HSE predicts that GaO (Pnnm) has a V/N of 15.6 Å³ per atom.
r2SCAN+rVV10 gives Ti6Sn4W3MoO32 (P1) a V/N of 11.3 Å³ per atom.
r2SCAN+rVV10 gives Y4C4Te (P-1) a V/N of 20.7 Å³ per atom.
r2SCAN+rVV10 predicts that NaCuSnTe2 (Pnma) has a V/N of 27.3 Å³ per atom.
r²SCAN predicts that Cs3Al3Sb4 (P21/c) has a V/N of 37.9 Å³ per atom.
r2SCAN+rVV10 gives CsBa2Pu2O6F (Cmcm) a V/N of 18.4 Å³ per atom.
r2SCAN+rVV10 gives ordered GeSe0.5S0.5 (R3m) a V/N of 21.7 Å³ per atom.
r2SCAN+rVV10 gives In3Nb2O4 (P-3m1) a V/N of 14.7 Å³ per atom.